[LDA] ZnAl3, (110) film, about 8 Å thick ({100} on the underlying cubic axes): DOS near E_F (about ±0.2 eV) = 0.445 states/eV per atom
[PBEsol] Nb3Au2, (110) film, about 10 Å thick, with Ti for the outermost Nb: DOS near E_F (about ±0.2 eV) = 1.044 states/eV per atom, near-E_F spin polarization = 1.80 %, largest local magnetic moment (spin contribution) = 0.551 Bohr magnetons
[HISS] Cu2Si(10-10) in P-62m, #189, 9.9 Å thin film: DOS near E_F (about ±0.2 eV) = 0.245 states/eV per atom
[WC] Pt4NiAu in P4/mmm, #123: DOS near E_F (about ±0.2 eV) = 1.263 states/eV per atom, largest local magnetic moment (spin contribution) = 0.802 Bohr magnetons
[LDA] ScCo4Sb2(1 0 0) in P42/mnm, #136, 3.6 Å thin film: DOS near E_F (about ±0.2 eV) = 1.885 states/eV per atom, near-E_F spin polarization = -68.81 %, largest local magnetic moment (spin contribution) = 1.792 Bohr magnetons
[HSE06] Pd2AuSn4(10-11) in R-3m, #166, 7.5 Å thin film: DOS near E_F (about ±0.2 eV) = 0.312 states/eV per atom
[r²SCAN+SOC] BaAg2GaGe in P4/nmm, #129 (remark: doubtful): DOS near E_F (about ±0.2 eV) = 0.470 states/eV per atom
[HSE06] Ga3B2P3Sb2 in R3m, #160: DOS near E_F (about ±0.2 eV) = 0.083 states/eV per atom